Calculated properties

At the GGA-PBEsol level, the neutral V(Cl) defect in tetragonal K2PdCl4 in P4/mmm (cell size N_atoms = 28) shows a total spin moment per cell of 0.998 μB and a max. atomic spin moment ms of 0.581 μB.
According to GGA-PBE, a (100)-oriented tetragonal ZrTiO4 surface in I-4m2 (d_slab = 3.9 Å) has a mean nearest-neighbour distance of 1.910 angstrom, a film thickness t from the outermost nuclear positions of 3.258 angstrom and a min. internuclear distance of 1.792 angstrom.
At the DFT-LDA level, a (110)-oriented orthorhombic CoPd2Ni surface in Pmmm (d_slab = 6.4 Å) shows a density of states within about 0.2 eV of the Fermi energy of 1.422 states/eV per atom and a spin polarization ratio near the Fermi energy of -69.02 %.
At the GGA-PBE level, monoclinic SiGeN2O in P21 shows a cell length a of 5.426 angstrom, a lattice constant b of 5.040 angstrom, a c lattice constant of 5.442 angstrom, a D_calc of 3.616 g cm⁻³, a mean nearest-neighbour distance of 1.716 angstrom and an angle β between the conventional lattice vectors a and c of 116.7 deg.
At the DFT-LDA level, a film with its surfaces parallel to the (11-20) planes of Y2C (≈7 Å thick, Y → Lu substitution at the outermost Y sites) shows an electron work function of 3.1 eV.
According to optB86b-vdW, a two-dimensional structure of monoclinic YBi2SbS6 in Cm (1 monolayer) (remark: doubtful) has a CBM depth below vacuum of 4.9 eV.
At the HSE06@PBE level, a (11-20)-oriented h-MgO surface in P63/mmc (d_slab = 8.8 Å) shows a computed band-gap energy of 4.6 eV. When bulk MgO (Fm-3m) is measured, the band gap is 7.7 eV (approximate).
At the GLLB-SC level, rhombohedral Bi2Se3 shows a computed band-gap energy of 0.6 eV. As measured, Bi2Se3 (R-3m) has a band gap of 0.27 eV (tetradymite, 298 K).
According to GGA-PBE, a (0001)-oriented hexagonal GeO2 surface (d_slab = 5.8 Å) has a surface energy of 1.5 J m-2.
According to PET-OMat-S (machine-learned potential), the Sn(Al) defect in rhombohedral In2GaAlO6 in R3 (substitution level 1/4) has an energy of substitution of 4.0 eV.
At the PBE0@PBE level, alpha-Li3Sb shows a computed band-gap energy of 1.6 eV. Experiment gives it a band gap of 1.0 eV (hexagonal, n-type photocathode).
According to PET-OMAD-S (machine-learned potential), the (11-20) surface of SnGe4SeTe4 in R3m (6.3 Å film) has a surface energy of 0.5 J m-2.